Computed values

With DFT (r2SCAN), we obtain for silver hopping between interstitial positions in Ti (titanium) (space group P63/mmc, #194) a magnetic moment of Ag in the lowest-energy state of 0.0 μ_B, a relaxation volume in the lowest-energy state of 16.2 Å^3 and a d_min(Ag-Ti) in the lowest-energy configuration of 2.83 Å.